compound  symmetry  method  F2 release energy [eV per molecule]  first-step weight loss due to F2 release [%]
FeRaF6  C2/m, No. 12  r2SCAN+U  1.82  4.8
Ag3LaF12  Im-3, No. 204  DFT (r2SCAN)  1.39  2.8